{"formula": "Ag6AlF12 (silver aluminum fluoride)", "sg": "R-3", "xc": "DFT-HSE06", "size of the largest magnetic moment inside any silver atomic sphere [μB]": 0.33, "size of the largest magnetic moment inside any fluorine atomic sphere [μB]": 0.15}
{"formula": "Ti4NbRh5 intermetallic", "sg": "P4/mmm", "xc": "DFT-r2SCAN", "shear modulus G [GPa]": 68.9, "Young's modulus [GPa]": 186, "Poisson's ratio": 0.35, "D_calc [g cm⁻³]": 8.88, "bulk modulus (K) [GPa]": 207, "universal anisotropy index A^U": 0.28}
{"formula": "Ra2ZnTeO6", "sg": "Fm-3m", "xc": "DFT-r2SCAN", "O 2p electron count per atom (filled states)": 5.2, "band center ε_2p − E_VBM of occupied O states [eV]": -1.75}
{"formula": "ZrTi2AgN (zirconium titanium silver nitride)", "sg": "P4/mmm", "xc": "DFT-r2SCAN", "calculated band gap [eV]": 0.00}